DFT results

We ran r²SCAN on Li8Pb3 (space group R-3m) and found that its modulus of rigidity (G) is 21.8 GPa and its Young's modulus is 52 GPa.
When Y2RuTe2 (space group #122) is calculated with r2SCAN+rVV10, the modulus of rigidity (G) is 36 GPa and the Young's modulus is 94 GPa.
When GdCu2 (space group #74) is calculated with GGA-PBE, the modulus of rigidity (G) is 22.3 GPa and the Young's modulus is 61 GPa.
We ran r²SCAN on AgHgVO4 (space group #7) and found that its modulus of rigidity (G) is 9 GPa and its Young's modulus is 25 GPa.
When Be4B (space group P4/nmm) is calculated with r²SCAN, the modulus of rigidity (G) is 160 GPa and the Young's modulus is 349 GPa. Experimentally, it has a shear modulus of 135 GPa (ceramic, contains BeO and BeB2 impurities, some porosity).
When LiGdSi (space group #189) is calculated with r²SCAN, the modulus of rigidity (G) is 47 GPa and the Young's modulus is 112 GPa.
When NbBi2 (space group #12) is calculated with r²SCAN, the modulus of rigidity (G) is 56 GPa and the Young's modulus is 138 GPa.
We ran r2SCAN+rVV10 on TlNi2Se2 (space group #139) and found that its modulus of rigidity (G) is 23 GPa and its Young's modulus is 61 GPa.
When VMn (space group #221) is calculated with r²SCAN, the modulus of rigidity (G) is 83 GPa and the Young's modulus is 189 GPa.
We ran r²SCAN on Pd2AgCd3 (space group P4/mmm) and found that its modulus of rigidity (G) is 25 GPa and its Young's modulus is 70 GPa.
When YbMgPb (space group #62) is calculated with r²SCAN, the modulus of rigidity (G) is 28.8 GPa and the Young's modulus is 71 GPa.
When VMn2Ru4Sn (space group P4/mmm) is calculated with r²SCAN, the modulus of rigidity (G) is 109 GPa and the Young's modulus is 281 GPa.